DFT results

crystal; system; method; remark; ΔG(separated reactants → reactant complex) at 25 °C [kJ/mol]; free energy of TS1 (Si–N formation with H transfer) relative to the isolated reactants at 25 °C [kJ/mol]; G_rel of the 1st intermediate (adduct, T = 25 °C, referenced to separated reactants) [kJ/mol]; Gibbs energy of the second transition state relative to the separated reactants (Si-O forms and Si-N breaks, 25 °C) [kJ/mol]; second-intermediate free energy referenced to the free reactants (adduct, 25 °C) [kJ/mol]; Gibbs energy ΔG of transition state 3 (silicon–oxygen bond formation) at 25 °C with respect to the reactants at infinite separation [kJ/mol]
the aqueous cleavage of the Si-N bond of SiF3-NHSiH3 (a cluster model of silicon nitride) by NH2O⁻; 3 further explicit waters, etchant at 1 mol/L, associative path; ωB97M-V/SMD//B3LYP-D4; this method missed its lab check; -1.4; 14.2; -46.3; -20.1; -71.8; -34.3